Simulation summary

At the r2SCAN meta-GGA level, SnPbMg₂Te₄ [Pmm2, orthorhombic] (remark: without LO-TO splitting) shows an ω_max(Γ) of 192 1/cm.
At the DFT-LDA level, VZrI₆ [P3̄1m, trigonal] (remark: not the ground state; without LO-TO splitting) shows an ω_max(Γ) of 230 1/cm.
At the PET-OMat-S (machine-learned potential) level, CdBe₄Te₅ [I4̄m2, tetragonal] (uniaxial strain ∥ [001]: -1.6%) (remark: without LO-TO splitting) shows an ω_max(Γ) of 506 1/cm.
At the DFT (PBEsol) level, Zr₂CO [R3̄m, rhombohedral] (remark: without LO-TO splitting) shows an ω_max(Γ) of 640 1/cm.
At the N12 level, CuBC₄N₄ [P4̄3m, cubic] (biaxially strained by +2.4% in the (111) plane) (remark: without LO-TO splitting) shows an ω_max(Γ) of 2357 1/cm.
According to rVV10, 1T-TiTe₂ ([11̄00]–[112̄0] shear strain: +1.5%) (remark: without LO-TO splitting) has an ω_max(Γ) of 251 1/cm.
According to PET-OMat-S (machine-learned potential), ordered Cd₀.₅Mg₀.₅S₀.₅Se₀.₅ [P3m1, trigonal] (remark: without LO-TO splitting) has an ω_max(Γ) of 353 1/cm.
According to DFT (PBEsol), Bi₂Pb₄O [I4/mmm, tetragonal] (lattice fixed to that of Ca₄Bi₂O) (remark: without LO-TO splitting) has an ω_max(Γ) of 245 1/cm.